Crystal  Symmetry  System  Method  Mean density of states in a window of roughly ±0.4 eV centred on EF [states/eV per atom]  ΔE vs. the FM-initialized calculation [meV per Co atom]
Co5Pb  Cmmm, orthorhombic  spin polarization neglected  PBEsol+SOC  2.070  130.4